Calculations on the gas-phase dissociative electron attachment e⁻ + InMe2(OtBu) → InMe(OtBu) + CH3⁻ with B2GP-PLYP-D3(BJ)//ωB97X-D3(BJ) (remark: not checked against measurements) yield a thermochemical threshold at 0 K of 2.59 eV.

Calculations on the gas-phase dissociative electron attachment e⁻ + InPhCl2 → InCl2 + Ph⁻ with PBE0-D3(BJ)//ωB97X-D3(BJ) (remark: not checked against measurements) yield a thermochemical threshold at 0 K of 2.06 eV.

Calculations on the gas-phase dissociative ionization e⁻ + Ir(MeCp)(C4H6) → Ir(MeCp) + 1,3-C4H6⁺ + 2 e⁻ (ligand: butadiene) with B2GP-PLYP-D3(BJ)//ωB97X-D3(BJ) (remark: not checked against measurements) yield a thermochemical threshold at 0 K of 13.87 eV.

With ωB97M-V//ωB97X-D3(BJ), we obtain for the gas-phase ion-pair formation e⁻ + NC4H8 → C4H7N⁺ (SMILES C1=NCCC1) + H⁻ + e⁻ (parent molecule: the neutral radical of the pyrrolidino ligand) (remark: not checked against measurements) a thermochemical threshold at 0 K of 9.64 eV.

With r2SCAN-D4//ωB97X-D3(BJ), we obtain for the gas-phase ion-pair formation e⁻ + i-Si4H10 → SiH(SiH3)2⁻ + SiH3⁺ + e⁻ (remark: not checked against measurements) a thermochemical threshold at 0 K of 9.20 eV.

Calculations on the gas-phase dissociative ionization e⁻ + SnMe3(OMe) → SnMe3⁺ + OCH3 + 2 e⁻ with B2GP-PLYP-D3(BJ)//ωB97X-D3(BJ) (remark: not checked against measurements) yield a thermochemical threshold at 0 K of 9.82 eV.

With PBE0-D3(BJ)//ωB97X-D3(BJ), we obtain for the gas-phase dissociative ionization e⁻ + Si(NEtMe)(OMe)3 → Si(OMe)3⁺ + NEtMe + 2 e⁻ (remark: not checked against measurements) a thermochemical threshold at 0 K of 10.31 eV.

Calculations on the gas-phase dissociative electron attachment e⁻ + GaEtCl2 → GaCl2 + C2H5⁻ with CCSD(T)//ωB97X-D3(BJ) (remark: not checked against measurements) yield a thermochemical threshold at 0 K of 3.33 eV.